Calculated properties

HSE run on Na3PS3 [R3m] finished: cell volume per atom = 23 Å³ per atom
PET-MAD-S 1.6 (machine-learned potential) run on wurtzite ZnO finished: average κL at 300 K = 52.88 W/(m K), 300 K lattice thermal conductivity (LTC) transverse to the c axis = 48.19 W/(m K), phonon thermal conductivity along the c-axis at 300 K = 62.27 W/(m K), directionally averaged lattice thermal conductivity at 300 K without isotope scattering = 59.36 W/(m K); vs measured: thermal conductivity = 0.6 W/(cm K), thermal conductivity = 60 W/(m K) (wurtzite, in the basal plane), thermal conductivity = 54 W/(m K) (single crystal, along c, 300 K)
HSE run on tetragonal O1 V1 [P4/nmm, No. 129], +2.25% shear strain between [100] and [001] (remark: without LO-TO splitting) finished: maximum zone-center phonon frequency (no LO-TO splitting) = 549 cm^-1
r²SCAN run on trigonal K1 S1 Tl1 [P3m1, No. 156] finished: static εr = 10